formula, case, theory, remark, thermodynamic charge-state transition energy (-1/-2) from the valence band top of Si0.5Ge0.5 [eV]
Ge vacancy near the SiO2/Si0.5Ge0.5(001) interface (Si0.5Ge0.5 strained to Si), "in the Si0.5Ge0.5, 3.7 Å away from interface 1, site bonded to 1 germanium and 3 silicon atoms", DFT-r2SCAN, one site in one model; one charge is only metastable; the same calculation in HSE06 missed its lab check, 0.49